{"compound": "polar orthorhombic HfO₂", "space_group": "Pca2₁, orthorhombic", "system": "Si_Hf–V_O", "method": "r²SCAN", "pair binding energy (isolated defects minus complex) for Si_Hf′′ + V_O′′ -> (Si_Hf-V_O)′′′′ [eV]": 1.41}